First-principles data

PBE gives InGaAlP3 (indium gallium aluminum phosphide) [Imm2, orthorhombic] a static dielectric constant κ of 12.7.
PBEsol predicts that Na3P2NO6 [Imm2] has a static dielectric constant κ of 6.7.